tetragonal Fe4CuZn4 (space group I4/mmm); r2SCAN; bandwidth of hyperbolic dispersion: 0.00 eV; mean ε2 over 800–2500 nm (interband only, no Drude term): 23
orthorhombic CaYbAgSi3 (space group Fmmm); r2SCAN; ε″ (interband, 3 eV): 14; ε″ (interband, 5 eV): 7.9